Calculated properties

[HSE06+D3] Ga4S4TeSe (Cm): mean distance from the Ga site to its first shell of neighbours = 2.382 Å
[r²SCAN] AgCu2Ga5 (Cm): mean distance from the Ga site to its first shell of neighbours = 2.884 Å